Simulation summary

We ran HSE06 on La4NiPt5Mn2Si8 (Fmm2) and found that its mean atomic volume is 18.0 Å³/atom.
We ran EAM (force field) on Ni4CuAg (P-1) and found that its mean atomic volume is 12.3 Å³/atom.
When Sr2Pt2Al3GaSi2 (C2) is calculated with r2SCAN, the mean atomic volume is 19.6 Å³/atom.
We ran PBEsol on Y2ScGe2 (P4/mbm) and found that its mean atomic volume is 22.2 Å³/atom.